{"compound": "monoclinic Sn3Zn4SiP8", "space_group": "C2", "method": "DFT-PBEsol", "mean atomic volume [Å^3/atom]": 21}
{"compound": "tetragonal PdCoZr4(101)", "space_group": "P4/mcc", "system": "t_film = 8.2 Å", "method": "DFT-r2SCAN", "avg. NN distance r_NN [Å]": 2.612, "distance between the top and bottom atomic planes of the slab [Å]": 6.925, "shortest interatomic contact [Å]": 2.472}
{"compound": "monoclinic VRb2Se5", "space_group": "C2", "method": "HISS", "remark": "not the ground state", "magnetic moment [μB per atom]": 0.1}
{"compound": "hexagonal trititanium aluminide (Ti3Al)", "space_group": "P63/mmc", "system": "(10-11) facet, t_film = 6.7 Å", "method": "DFT-r2SCAN", "electron work function [eV]": 4.0}
{"compound": "hexagonal Ni3Pt3Hf2", "space_group": "P63/mmc", "system": "neutral Ni vacancy (V(Ni)), 48-atom host supercell, chemical potentials taken from the elemental phases", "method": "DFT-r2SCAN", "defect formation enthalpy ΔH_f [eV]": 1.5}
{"compound": "BaMgH4", "space_group": "Cmcm", "system": "(110) surface, 7.9 Å film", "method": "HISS", "computed direct band gap [eV]": 3.561}
{"compound": "tetragonal PtK2H4(100)", "space_group": "P42/mnm", "system": "t_film = 8.3 Å", "method": "DFT-HSE06", "electron affinity (EA) [eV]": 1.4}
{"compound": "marcasite-type osmium ditelluride(010)", "system": "t_film = 16.0 Å", "method": "DFT-PBEsol", "surface energy [J/m2]": 1.3}
{"compound": "MnSe", "space_group": "Amm2", "system": "As substituting for Se (5-fold site), 1 in 12", "method": "TM", "remark": "doubtful: the moment doesn't fit the electron count, so bands are partly filled on this k-mesh", "computed largest gap near E_F [eV]": 0.482, "computed HOMO-LUMO gap [eV]": 0.000, "experiment": "undoped MnSe (NaCl type, Fm-3m): band gap 2.5 eV"}
{"compound": "trigonal Ba3P2O2Se6", "space_group": "P-3m1", "method": "DFT-r2SCAN", "C44 [GPa]": 14.94, "Poisson's ratio from the Hill-averaged bulk and shear moduli": 0.326, "longitudinal acoustic velocity (polycrystalline average) [km s⁻¹]": 3.220, "transverse wave speed c_T in a polycrystalline solid [km s⁻¹]": 1.635, "Debye temperature Θ_D from the average sound velocity [K]": 179.5}
{"compound": "rhombohedral Pd2Cr2C(10-11)", "space_group": "R-3m", "system": "t_film = 9.6 Å", "method": "HSEsol", "remark": "doubtful: it includes the strain energy of another functional's geometry", "surface energy [J/m2]": 0.2}
{"compound": "tetragonal Y2Sb(100)", "space_group": "P4/nmm", "system": "t_film = 4.4 Å", "method": "r²SCAN+SOC", "remark": "doubtful: it includes the strain energy of another functional's geometry", "surface energy [J/m2]": 1.0}
{"compound": "orthorhombic Sn3ScMg2(010)", "space_group": "Cmmm", "system": "t_film = 21.4 Å", "method": "DFT-r2SCAN", "surface energy [J/m2]": 0.5}
{"compound": "orthorhombic cadmium stannate", "system": "Pt incorporated on the Cd sublattice (Pt(Cd)), 1 out of 8", "method": "DFT-r2SCAN", "a [Å]": 5.594, "unit-cell edge length b [Å]": 9.921, "c-axis lattice parameter [Å]": 3.216, "⟨d⟩ from the doped site to its 6 NNs [Å]": 2.345, "relative change in mean atomic volume [%]": 0.473}
{"compound": "WMoGe2", "system": "(11-20) film, about 10 Å thick, with C for the outermost Ge", "method": "DFT-HSE06", "electron work function [eV]": 3.9}
{"compound": "calcium titanate-type magnesium aluminate", "system": "P incorporated on the Mg sublattice (P(Mg)), 1 out of 10", "method": "DFT-PBEsol", "total magnetic moment per cell [μ_B]": 1, "largest local magnetic moment (spin contribution) [μ_B]": 0.270}
{"compound": "monoclinic Ag2Au5Pd2(100)", "space_group": "C2/m", "system": "t_film = 8.5 Å", "method": "rev-vdW-DF2", "remark": "doubtful", "electron work function [eV]": 5.2}
{"compound": "delafossite copper gallium oxide", "system": "Au incorporated on the Ga sublattice (Au(Ga)), 14.3% Au substitution", "method": "DFT-PBEsol", "total magnetic moment per cell [μ_B]": 2, "largest local magnetic moment (spin contribution) [μ_B]": 0.731}
{"compound": "tetragonal Mg5S4Se", "space_group": "I4/mmm", "method": "SG4", "remark": "doubtful", "electron effective mass [m_0]": 0.33}
{"compound": "BiSb2GaSe6", "space_group": "Cm", "system": "sheet, 1 layer", "method": "DFT-HSE06", "computed direct band gap [eV]": 1.296}
{"compound": "triclinic WNbS4", "space_group": "P1", "system": "neutral W-on-Nb antisite (W(Nb)), 36-atom host supercell, chemical potentials taken from the elemental phases", "method": "DFT-r2SCAN", "remark": "doubtful: it includes the strain energy of another functional's geometry", "defect formation enthalpy ΔH_f [eV]": 0.8}
{"compound": "tetragonal HfFr4Te4(110)", "space_group": "I-42m", "system": "t_film = 16.4 Å", "method": "DFT-r2SCAN", "computed band gap E_g [eV]": 2.4}
{"compound": "rhombohedral InAgSeTe(11-20)", "space_group": "R3m", "system": "t_film = 6.7 Å", "method": "MACE-MPA-0 (machine-learned potential)", "surface energy [J/m2]": 0.2}
{"compound": "trigonal Al11MgN8As4", "space_group": "P3m1", "system": "far configuration", "method": "PBEsol+D3(BJ)", "electronic DOS in a window of about ±0.4 eV centered on the Fermi energy [states/eV per atom]": 0.083}
{"compound": "monoclinic SrB2S4", "space_group": "Cc", "system": "Bi incorporated on the S sublattice (Bi(S)) (site 2 of 4), 1 out of 24", "method": "r²SCAN+D4", "total magnetic moment per cell [μ_B]": 1}
{"compound": "NbCl3I", "space_group": "C2/m", "system": "Te substituting for Cl (2-fold site), 1 in 18", "method": "r²SCAN+D3(BJ)", "total magnetic moment per cell [μ_B]": 0.999, "largest local magnetic moment (spin contribution) [μ_B]": 0.473}
{"compound": "orthorhombic Hf2MgO5", "space_group": "Cmcm", "method": "LAK", "computed band gap E_g [eV]": 5.5}
{"compound": "hexagonal Al6Ag4Ca", "space_group": "P-6m2", "method": "HSE03", "electronic DOS in a window of about ±0.4 eV centered on the Fermi energy [states/eV per atom]": 0.264}
{"compound": "trigonal Hf4SSe6Te", "space_group": "P3m1", "system": "neutral Se vacancy (V(Se)) (site 5 of 6), periodic cell with 36 atoms", "method": "MS-PBEl", "electronic DOS in a window of about ±0.4 eV centered on the Fermi energy [states/eV per atom]": 0.323}
{"compound": "trigonal PdRh(10-10)", "space_group": "P-3m1", "system": "t_film = 9.4 Å", "method": "DFT-PBEsol", "electronic DOS in a window of about ±0.2 eV centered on the Fermi energy [states/eV per atom]": 1.800}
{"compound": "tetragonal Ga2TiZr2(101)", "space_group": "P4/mbm", "system": "t_film = 8.3 Å", "method": "DFT-HSE06", "computed band gap E_g [eV]": 0.0}
{"compound": "monoclinic Fe2La2P2N", "space_group": "C2/m", "method": "PBEsol+DMFT", "highest long-lived on-site d-electron moment in the paramagnetic (PM) phase [μ_B]": 0.482, "largest instantaneous d-shell magnetic moment [μ_B]": 1.849, "mass enhancement m*/m": 1.416}